{"formula": "gas-phase ligand exchange Mo(N(CH3)2)4 + SiH2Cl2 → Mo(N(CH3)2)3Cl + SiH2ClN(CH3)2", "xc": "ωB97X-D3(BJ)", "distance between the newly bonded Mo and Cl atoms in the first product [angstrom]": 2.31, "Mo-Cl Mayer BO (bond formed, product 1)": 0.95, "q_Hirshfeld(Mo) in product 1 [e]": 0.60, "newly formed Si–N bond distance in product 2 [angstrom]": 1.70, "Mayer bond index for the Si-N bond formed in the second product": 1.21, "Si Hirshfeld charge (product 2) [e]": 0.36}
{"formula": "atomic Cl on the Si-terminated tetragonal WSi2(112) surface", "case": "1.2 Cl/nm², most stable site", "xc": "BEEF-vdW on rescaled rev-vdW-DF2 geometries", "remark": "the same calculation in rev-vdW-DF2 missed its lab check on pure metals", "adsorption energy (Cl taken from gaseous HCl minus ½ H2, negative if exothermic) [eV]": -1.55}
{"formula": "pristine rutile SnO2(110)", "case": "reaction Sn(acac)* + Hacac(g) → Sn(acac)2* + H* (on O) at a top Sn atom (originally bonded to 5 O), 1.29 nm^2 surface supercell", "xc": "rev-vdW-DF2//r²SCAN+rVV10", "remark": "not checked against measurements; a state may be metastable; sensitive to the slab's thickness", "reaction energy of the ligand's uptake [eV]": -0.15}
{"formula": "gaseous TeO⁺", "case": "doublet, cation of: tellurium monoxide", "xc": "ωB97X-D3(BJ)", "Te–O distance [angstrom]": 1.746}
{"formula": "a-InGaZnO4 (cooling rate 3 K/ps)", "case": "O atom (bonded to 1 In, 1 Ga and 1 Zn at 1.87 to 2.09 Å), defect-free, melt-quenched sample 5", "xc": "LAK on r²SCAN geometries", "remark": "such values missed their lab check; a learned potential made the glass", "C_Q (e²qQ/h) of ¹⁷O [MHz]": 2.62}
{"formula": "gas-phase dissociative ionization e⁻ + GaMe2(OH2) → GaMe2⁺ + H2O + 2 e⁻", "xc": "PBE0-D3(BJ)//ωB97X-D3(BJ)", "remark": "not checked against measurements", "thermochemical reaction threshold ΔE(0 K) [eV]": 6.19}
{"formula": "amorphous Si2N2O surface terminated with 1.7 NH2, 3.4 OH and 3.4 NH groups per nm²", "case": "reaction O-H* + HfCp(NMe2)3 → O-Hf(NMe2)3* + CpH (HfCp(NMe2)3 = (cyclopentadienyl)tris(dimethylamido)hafnium), 1.18 nm² surface unit cell, gas-phase pressure of 10 Pa", "xc": "transition-state theory on r²SCAN+rVV10", "remark": "this method missed its lab check on sticking probabilities; its edge-sharing tetrahedra may be unusually reactive; one patch of a glass that a learned potential made; the slab has a lower form; with estimated vibrations", "log10(ν / s⁻¹) of the reaction out of the adsorbed state at 250 °C": 12.6, "decadic logarithm of the rate coefficient in s⁻¹ for reaction out of the adsorbed state at 250 °C": 3.9}
{"formula": "ZrO2(-111) (monoclinic, clean surface)", "case": "ordered monolayer of the phosphonic acid C18H39O3P (R-PO(OH)2 → RPO3H* + H*, R = octadecyl, H* on a surface anion)", "xc": "optB88-vdW on rev-vdW-DF2 geometries", "remark": "this kind of calculation missed its lab check; at one density or more, a proton has passed between the heads, so the equation gives their average form; at one density or more, protons moved, so the layer isn't quite the equation's product", "surface coverage giving the lowest energy per molecule, out of 2.25 and 4.51 [molecules/nm²]": 2.25}
{"formula": "anatase-phase TiO2", "case": "(100) film coherently strained by +2% in plane, Imma space group", "xc": "HSE06 on r²SCAN+rVV10 geometries", "remark": "not checked against measurements", "calculated bandgap energy [eV]": 3.73}
{"formula": "gaseous RhCp(PMe3)", "case": "name: (cyclopentadienyl)(trimethylphosphine)rhodium", "xc": "ωB97M-V//ωB97X-D3(BJ)", "Rh 4d weight in the excess-electron MO of the relaxed anion [%]": 66, "C 2p weight in the excess-electron MO of the relaxed anion [%]": 24, "P 3p weight in the excess-electron MO of the relaxed anion [%]": 4, "excess-electron MO fraction outside the free atoms' occupied AO shells (optimized anion) [%]": 4, "RMS orbital radius of the additional electron in the relaxed negative ion [angstrom]": 1.8}
{"formula": "clean Pt(111) compared with amorphous HfO2 with an OH density of 6.7 nm⁻²", "case": "initial uptake of tetrakis(dimethylamido)hafnium after the inhibitor trimethoxy(propyl)silane (100 Pa; a layer with a one-molecule gap in each cell wherever it stays), precursor pressure of 10 Pa", "xc": "transition-state theory on optB88-vdW//r²SCAN+rVV10 (no better than guessing on published processes)", "remark": "r2SCAN+rVV10 missed its lab check on sticking probabilities; first steps on ideal surfaces, not a film's selectivity; one patch of a glass that a learned potential made; the limits are for a further step that takes 1 s or no time; this approach missed its lab check on selectivity; uptake on Pt(111) is rough", "log10 uptake-rate ratio, Pt(111) over HfO2, at 150 °C (lower bound)": 2.5, "upper bound of log_10(r_Pt(111)/r_HfO2), r = uptake rate, at 150 °C": 7.7}
{"formula": "InF2 + I channel of gas-phase InF2I dissociation", "xc": "r²SCAN-D4//ωB97X-D3(BJ)", "remark": "not checked against measurements", "0 K bond dissociation energy [eV]": 2.53}